DFT results

Zn$_2$TaN$_3$ [Cmc2$_1$, #36], CB electrons by r²SCAN + spin-orbit coupling -> Seebeck coefficient (1e+18 cm⁻³ doping, 900 K) -650 μV/K, Seebeck coefficient (1e+19 cm⁻³ doping, 900 K) -453 μV/K, Seebeck coefficient (1e+20 cm⁻³ doping, 900 K) -264 μV/K, Seebeck coefficient (1e+21 cm⁻³ doping, 900 K) -125 μV/K
Al$_2$TeS$_2$ [I4$_1$md, #109], holes by HSE06 + spin-orbit coupling -> Seebeck coefficient (1e+18 cm⁻³ doping, 900 K) 798 μV/K, Seebeck coefficient (1e+19 cm⁻³ doping, 900 K) 600 μV/K, Seebeck coefficient (1e+20 cm⁻³ doping, 900 K) 402 μV/K, Seebeck coefficient (1e+21 cm⁻³ doping, 900 K) 204 μV/K
YPtGe$_2$ [Immm, #71], CB electrons by HSE06 + spin-orbit coupling -> Seebeck coefficient (1e+18 cm⁻³ doping, 900 K) 12 μV/K, Seebeck coefficient (1e+19 cm⁻³ doping, 900 K) 12 μV/K, Seebeck coefficient (1e+20 cm⁻³ doping, 900 K) 12 μV/K, Seebeck coefficient (1e+21 cm⁻³ doping, 900 K) 10 μV/K
K$_3$SbS$_4$ [Cmc2$_1$, #36], CB electrons by HSE06 + spin-orbit coupling -> Seebeck coefficient (1e+18 cm⁻³ doping, 900 K) -679 μV/K, Seebeck coefficient (1e+19 cm⁻³ doping, 900 K) -481 μV/K, Seebeck coefficient (1e+20 cm⁻³ doping, 900 K) -286 μV/K, Seebeck coefficient (1e+21 cm⁻³ doping, 900 K) -102 μV/K
Na$_2$S$_5$ [Pnma, #62], holes by r²SCAN + spin-orbit coupling -> Seebeck coefficient (1e+18 cm⁻³ doping, 900 K) 766 μV/K, Seebeck coefficient (1e+19 cm⁻³ doping, 900 K) 567 μV/K, Seebeck coefficient (1e+20 cm⁻³ doping, 900 K) 369 μV/K, Seebeck coefficient (1e+21 cm⁻³ doping, 900 K) 177 μV/K
ZnGaAsS [R3m, #160], CB electrons by HSE06 + spin-orbit coupling -> Seebeck coefficient (1e+18 cm⁻³ doping, 900 K) -407 μV/K, Seebeck coefficient (1e+19 cm⁻³ doping, 900 K) -224 μV/K, Seebeck coefficient (1e+20 cm⁻³ doping, 900 K) -130 μV/K
NaBS$_2$ [R$\bar{3}$c, #167], holes by r²SCAN + spin-orbit coupling -> Seebeck coefficient (1e+18 cm⁻³ doping, 900 K) 685 μV/K, Seebeck coefficient (1e+19 cm⁻³ doping, 900 K) 487 μV/K, Seebeck coefficient (1e+20 cm⁻³ doping, 900 K) 294 μV/K, Seebeck coefficient (1e+21 cm⁻³ doping, 900 K) 120 μV/K
MgSn(SO4)2 [C2/m], holes by r²SCAN + spin-orbit coupling -> Seebeck coefficient (1e+18 cm⁻³ doping, 900 K) 775 μV/K, Seebeck coefficient (1e+19 cm⁻³ doping, 900 K) 577 μV/K, Seebeck coefficient (1e+20 cm⁻³ doping, 900 K) 378 μV/K, Seebeck coefficient (1e+21 cm⁻³ doping, 900 K) 182 μV/K